DFT results

vapor-phase conversion of ReF$_6$ and Al(C$_2$H$_5$)$_3$ into Re(C$_2$H$_5$)F$_5$ and Al(C$_2$H$_5$)$_2$F by exchange of ligands; r2SCAN-D4//ωB97X-D3(BJ) (remark: not checked against measurements; strong spin-orbit coupling is left out); reaction enthalpy at 298 K: -120.6 kJ/mol
gas-phase ligand exchange Co(tmeda)Cl2 + Al(C2H5)3 → Co(tmeda)(C2H5)Cl + Al(C2H5)2Cl, tmeda: tetramethylethylenediamine; PW6B95-D3(BJ)//ωB97X-D3(BJ) (remark: not checked against measurements); reaction enthalpy at 298 K: 26.8 kJ/mol
protolytic elimination of HF from SiF(OH)$_3$ + H$_2$O to form Si(OH)$_4$ in the gas phase; PBE0-D3(BJ)//ωB97X-D3(BJ); reaction enthalpy at 298 K: 37.3 kJ/mol
the gas-phase protolysis Ti(NH2)2F2 + NH3 → Ti(NH2)3F + HF; PW6B95-D3(BJ)//ωB97X-D3(BJ) (remark: the same calculation in ωB97M-V missed its lab check on transition metals' reaction enthalpies); reaction enthalpy at 298 K: 104.9 kJ/mol
the gas-phase protolysis Pt(CH3)(cod)Cl + HCl → Pt(cod)Cl2 + CH4, cod: 1,5-cyclooctadiene; PBE0-D3(BJ)//ωB97X-D3(BJ) (remark: the same calculation in ωB97M-V missed its lab check on transition metals' reaction enthalpies); reaction enthalpy at 298 K: -90.3 kJ/mol
gas-phase formation of RhHCl2 and SiCl(CH3)3 from RhCl3 and SiH(CH3)3 via ligand exchange; r2SCAN-D4//ωB97X-D3(BJ) (remark: not checked against measurements; a ground state's spin is unsure); reaction enthalpy at 298 K: -138.1 kJ/mol
the gas-phase reaction Hf(MeCp)2(CH3)2 + SiH3OSiOSiH3 → Hf(Si(CH3)(OSiH3)2)(MeCp)2(CH3), second reactant: a molecular model of a twofold Si, which is a silylene; surface modeled: silica; r2SCAN-D4//ωB97X-D3(BJ) (remark: not checked against measurements); reaction enthalpy at 298 K: -179.9 kJ/mol
vapor-phase conversion of Al(CH$_3$)$_2$Cl and SiH$_2$I$_2$ into Al(CH$_3$)$_2$I and SiH$_2$ClI by exchange of ligands; ωB97M-V//ωB97X-D3(BJ) (remark: not checked against measurements); reaction enthalpy at 298 K: -1.0 kJ/mol; Gibbs energy of reaction at 100 °C and 1 bar: -3.3 kJ/mol; Gibbs energy of reaction at 200 °C and 1 bar: -4.0 kJ/mol; Gibbs energy of reaction at 300 °C and 1 bar: -4.7 kJ/mol; Gibbs energy of reaction at 400 °C and 1 bar: -5.4 kJ/mol